Simulation summary

Formula	Space group	System	Method	Remark	Result
tetragonal Hf$_{2}$Ti$_{3}$CN$_{4}$(110) slab	#107	4.4 Å thick	HSE	doubtful	density of states within about 0.2 eV of the Fermi energy 0.290 states/eV per atom
Mg2GaAl3O8	R3m	neutral Mg-on-Al antisite, 56-atom cell, from the pure elements	GGA-PBEsol	-	energy of formation 3.6 eV
cubic ZrIrCuAl	#216	-	BEEF-vdW	-	density of states within about 0.4 eV of the Fermi energy 0.623 states/eV per atom
α-TeVO$_{4}$(001) slab	#14	6.0 Å thick	MACE-MPA-0 (machine-learned potential)	-	surface energy per unit area 0.4 J/m²